First-principles data

- TiZrGeSi3 (C2, #5), (100) surface, slab thickness = 4.3 Å: r2SCAN+rVV10 (remark: doubtful: it includes the strain energy of another functional's geometry) surface energy γ 1.58 J/m^2
- CaNi2Ga2 (P4/nmm), (100) surface, 6.2 Å film: HISS (remark: doubtful: it includes the strain energy of another functional's geometry) surface energy γ 1.17 J/m^2
- NbRh2Al (P4/mmm), (110) surface, 6.1 Å film: DFT-LDA (remark: doubtful: it includes the strain energy of another functional's geometry) surface energy γ 2.65 J/m^2
- In2PdSc (Cmcm, #63), (001) surface, slab thickness = 3.6 Å: DFT-LDA (remark: doubtful: it includes the strain energy of another functional's geometry) surface energy γ 1.60 J/m^2
- SrTe3 (P-421m, #113), (100) surface, slab thickness = 7.8 Å: PBEsol+D3(BJ) surface energy γ 0.58 J/m^2
- orthorhombic perovskite ZrCaO3, (001) surface, slab thickness = 11.1 Å: rigid-ion Morse (force field) surface energy γ 1.97 J/m^2
- ordered Hf0.25Zr0.75N (P4/mmm, #123), (110) surface, slab thickness = 9.1 Å: HSE (remark: doubtful: it includes the strain energy of another functional's geometry) surface energy γ 1.59 J/m^2
- RhIr2Fe (Pmm2, #25), (110) surface, slab thickness = 8.7 Å: optB88-vdW (remark: not the ground state; doubtful: it includes the strain energy of another functional's geometry) surface energy γ 2.48 J/m^2